First-principles data

At the PBE level, the zircon-type calcium chromate (1 1 0) surface (10.4 Å slab) (remark: doubtful) shows an electron affinity χ of 5.31 eV.

According to HSE06, the Zn5S2Se2Te (1 0 0) surface (I-4m2) (8.1 Å slab) has an electron affinity χ of 3.38 eV.